Relaxed structures from a DFT study of anatase TiO2 with 1 Pb for Ti and 2 F for O in 16 formula units; lowest arrangement found, stress-free

They can include metastable forms, forms that only their symmetry keeps from distorting, and reference structures, such as a clean host or a free molecule. Many lattices were held, and may come from another functional. Learned potentials proposed many of the starting structures, and made any amorphous part.

A crystal, started in the anatase structure (PbTi15O30F2), relaxed in PBEsol with the lattice free:
{"group": "P-4m2", "cell": {"a": 7.552, "c": 10.054}, "sites": [["F", "2g", 0, 0.5, 0.7084], ["O", "2e", 0, 0, 0.2413], ["O", "2f", 0.5, 0.5, 0.2064], ["O", "2g", 0, 0.5, 0.2086], ["O", "4j", 0, 0.2475, 0.534], ["O", "4j", 0, 0.3011, 0.914], ["O", "4k", 0.2525, 0.5, 0.4557], ["O", "4k", 0.2539, 0.5, 0.0543], ["O", "8l", 0.2519, 0.2528, 0.302], ["Pb", "1a", 0, 0, 0], ["Ti", "1b", 0.5, 0.5, 0], ["Ti", "2g", 0, 0.5, 0.0144], ["Ti", "4i", 0.2528, 0.2528, 0.5], ["Ti", "4j", 0, 0.2418, 0.7277], ["Ti", "4k", 0.2541, 0.5, 0.255]]}

A crystal, started in the anatase structure (PbTi15O30F2), relaxed in r2SCAN+rVV10 with the lattice free:
{"group": "P-4m2", "cell": {"a": 7.557, "c": 10.045}, "sites": [["F", "2g", 0, 0.5, 0.7075], ["O", "2e", 0, 0, 0.2422], ["O", "2f", 0.5, 0.5, 0.2067], ["O", "2g", 0, 0.5, 0.2089], ["O", "4j", 0, 0.2473, 0.5337], ["O", "4j", 0, 0.301, 0.9139], ["O", "4k", 0.2524, 0.5, 0.4559], ["O", "4k", 0.2538, 0.5, 0.054], ["O", "8l", 0.2525, 0.2527, 0.3017], ["Pb", "1a", 0, 0, 0], ["Ti", "1b", 0.5, 0.5, 0], ["Ti", "2g", 0, 0.5, 0.0141], ["Ti", "4i", 0.2528, 0.2528, 0.5], ["Ti", "4j", 0, 0.2418, 0.7277], ["Ti", "4k", 0.2542, 0.5, 0.255]]}

A crystal, started in the anatase structure (PbTi15O30F2), relaxed in LDA with the lattice free:
{"group": "P-4m2", "cell": {"a": 7.492, "c": 9.968}, "sites": [["F", "2g", 0, 0.5, 0.7081], ["O", "2e", 0, 0, 0.2412], ["O", "2f", 0.5, 0.5, 0.2061], ["O", "2g", 0, 0.5, 0.2094], ["O", "4j", 0, 0.2477, 0.5335], ["O", "4j", 0, 0.3007, 0.9141], ["O", "4k", 0.2525, 0.5, 0.4558], ["O", "4k", 0.2536, 0.5, 0.054], ["O", "8l", 0.2525, 0.2527, 0.3017], ["Pb", "1a", 0, 0, 0], ["Ti", "1b", 0.5, 0.5, 0], ["Ti", "2g", 0, 0.5, 0.0149], ["Ti", "4i", 0.2527, 0.2527, 0.5], ["Ti", "4j", 0, 0.2422, 0.7278], ["Ti", "4k", 0.2541, 0.5, 0.2551]]}
